First-principles data

[hybrid DFT (HSE06)] BaMnPtO6(11-20) surface [P312, No. 149], 10.2 Å thick: VBM depth below vacuum = 6.7 eV
[SCAN+rVV10] BeZnS2 [Pna21], (100) surface, 6.2 Å film: VBM depth below vacuum = 6.6 eV
[DFT (r2SCAN)] MgAg2GeS4(100) surface [I-4, No. 82], 11.3 Å thick: VBM depth below vacuum = 6.3 eV
[TASK] Zr3Se4Te2, S substituting for Te in a sheet, 16.7% S: VBM depth below vacuum = 5.4 eV
[hybrid DFT (HSE06)] ordered InAs0.2Sb0.8(010) surface [Imm2, No. 44], 11.4 Å thick: VBM depth below vacuum = 4.9 eV
[DFT-PBEsol] InSbSe3, neutral Se vacancy (V_Se) (next to 3 In and 3 Sb) in a sheet, supercell size: 20 atoms: VBM depth below vacuum = 5.2 eV
[HLE16] CdSnAsSb(010) surface [Cc, No. 9], 17.9 Å thick: VBM depth below vacuum = 5.9 eV
[DFT (LDA)] MgI2 [R-3m, No. 166], atomically thin sheet, 2 layers thick: VBM depth below vacuum = 6.9 eV
[DFT (r2SCAN)] Sn4TeS7 [P3m1], sheet, 1 layer (remark: doubtful): VBM depth below vacuum = 6.5 eV
[HISS+SOC] BiIn2GaS6 [P21/m], (010) surface, 5.7 Å film: VBM depth below vacuum = 7.0 eV
[hybrid DFT (HSE06)] CsLiPbSe2, (001) surface slab, roughly 10 angstroms thick, using the ordered phase's crystallographic axes, outermost cesium atoms replaced by rubidium: VBM depth below vacuum = 4.3 eV
[hybrid DFT (HSE06)] CsK2Cl3(010) surface [Immm, No. 71], 6.6 Å thick: VBM depth below vacuum = 6.9 eV
[PBEsol+D3(BJ)] CsSrBr3(11-20) surface [R3c, No. 161], 16.7 Å thick: VBM depth below vacuum = 6.4 eV
[DFT (r2SCAN)] Ga5N2As2Sb(11-20) surface [R3m, No. 160], 3.7 Å thick: VBM depth below vacuum = 5.5 eV
[r2SCAN+D3(BJ)-ATM] NaLi4NBr2(11-20) surface [R-3m, No. 166], 7.6 Å thick: VBM depth below vacuum = 3.5 eV
[DFT (r2SCAN)] YMoN3(100) surface [Ama2, No. 40], 5.6 Å thick: VBM depth below vacuum = 4.4 eV
[DFT (r2SCAN)] ScBi3S6(001) surface [P21/m, No. 11], 11.0 Å thick: VBM depth below vacuum = 4.8 eV
[hybrid DFT (HSE06)] Cd2Zn3S2Se3(11-20) surface [R3m, No. 160], 8.0 Å thick: VBM depth below vacuum = 6.4 eV
[BEEF-vdW] IrBiSe(100) surface [P21/c, No. 14], 12.7 Å thick: VBM depth below vacuum = 4.5 eV
[DFT-PBEsol] Rb4HfTe4(110) surface [I-42m, No. 121], 10.5 Å thick: VBM depth below vacuum = 4.2 eV
[DFT (r2SCAN)] scheelite-type SrZnF4(001) surface, 8.7 Å thick: VBM depth below vacuum = 8.3 eV
[hybrid DFT (HSE06)] BNbO4(110) surface [F-43m, No. 216], 5.4 Å thick: VBM depth below vacuum = 6.1 eV
[hybrid DFT (HSE06)] KGeTe3(001) surface [P-1, No. 2], 6.5 Å thick: VBM depth below vacuum = 3.9 eV
[r2SCAN+rVV10] RbTiSe2(001) surface [C2/c, No. 15], 8.3 Å thick: VBM depth below vacuum = 4.3 eV
[MS0] GaCl [C2/m, No. 12], atomically thin sheet, 1 ML: VBM depth below vacuum = 4.9 eV
[HSEsol] SrGe2As2 [R-3m, No. 166], atomically thin sheet, 1 ML: VBM depth below vacuum = 4.7 eV
[DFT (r2SCAN)] PbSn2Se2Te [P3m1], (11-20) surface, 4.3 Å film: VBM depth below vacuum = 4.9 eV
[DFT-PBEsol] MgZnSi2O6(001) surface [C2/c, No. 15], 9.9 Å thick: VBM depth below vacuum = 6.5 eV
[HSE12s] SnBr2(10-11) surface [P63/m, No. 176], 8.1 Å thick: VBM depth below vacuum = 6.8 eV
[SCAN] Ga2AlP3(010) surface [Cc, No. 9], 17.3 Å thick: VBM depth below vacuum = 5.7 eV
[DFT (r2SCAN)] Sc4OsCl4(110) surface [C2/c, No. 15], 15.9 Å thick: VBM depth below vacuum = 3.5 eV
[DFT (r2SCAN)] Pb4SSe2Te [C2/m], (001) surface, 7.1 Å film (remark: doubtful: the cell's symmetry or starting geometry may have kept it from a lower structure): VBM depth below vacuum = 5.3 eV